compound  space group  case  method  remark  substitution energy [eV]
ordered Hg0.5Zn0.5Te  P3m1  Sb dopant on a Te site (next to 4 Hg), 1 of 16 replaced  r2SCAN  -  0.81
In3P2Sb  Cm  Pb dopant on an In site (site 6 of 6), 1 of 18 replaced  r²SCAN+SOC  doubtful  1.33
B2 AlRu  Pm-3m  Pt dopant on an Al site, 1 of 16 replaced  HSE06  -  1.88
Ir2Ti  C2/m  Pt dopant on an Ir site (next to 7 Ir and 5 Ti), 1 of 24 replaced  r²SCAN+rVV10  doubtful: it includes the strain energy of another functional's geometry  -0.28
GeAs2Te4  R-3m  Cl dopant on a Te site (6-fold site), 1 of 16 replaced  MACE-MPA-0 (machine-learned potential)  doubtful: it includes the strain energy of another functional's geometry  -0.48
In3Ga3SeTe5  Cm  Al substituting for Ga (site 2 of 3), 1 in 9  PET-OMAD-S+D3(BJ) (machine-learned potential)  -  -0.09
wurtzite ZnSe  -  C dopant on a Zn site, 1 of 18 replaced  MACE-MPA-0 (machine-learned potential)  -  5.98
Cu2Pd9Mg  P4/mmm  Ag dopant on a Cu site, 1 of 8 replaced  r2SCAN  -  0.18